First-principles data

## CrKGeS3 in P21/m, No. 11
r2SCAN results
average electron effective mass: 1.10 m₀

## Au2PdF8 in P21/c, No. 14
r2SCAN results
average electron effective mass: 5.10 m₀

## HfB2O5 in P21/c, No. 14
r2SCAN results
average electron effective mass: 2.50 m₀

## Na5B2P3O13 in P21, No. 4
r2SCAN results
average electron effective mass: 0.55 m₀

## C17H15N3OS in P-1
r2SCAN+rVV10 results
average electron effective mass: 7.00 m₀

## MoSBr in F-43m
r2SCAN results
average electron effective mass: 0.77 m₀

## N2H20B12 in Fm-3, No. 202
r2SCAN+rVV10 results
average electron effective mass: 0.61 m₀

## Co2Rb3H9 in P63/mmc, No. 194
r2SCAN results
average electron effective mass: 2.00 m₀